DFT results

formula  space group  functional  result
Mo<sub>2</sub>Cr  P-3m1  DFT-r2SCAN  orbital-resolved DOS at E<sub>F</sub> for Mo 4d (eV⁻¹ per Mo atom) 0.24; orbital-resolved DOS at E<sub>F</sub> for Cr 3d (eV⁻¹ per Cr atom) 0.29
Ti<sub>4</sub>Sn<sub>2</sub>CO  P-3m1  DFT-r2SCAN  orbital-resolved DOS at E<sub>F</sub> for Ti 3d (eV⁻¹ per Ti atom) 0.98; orbital-resolved DOS at E<sub>F</sub> for Sn 5s (eV⁻¹ per Sn atom) 0.038; orbital-resolved DOS at E<sub>F</sub> for Sn 5p (eV⁻¹ per Sn atom) 0.22; orbital-resolved DOS at E<sub>F</sub> for C 2p (eV⁻¹ per C atom) 0.065; orbital-resolved DOS at E<sub>F</sub> for O 2p (eV⁻¹ per O atom) 0.12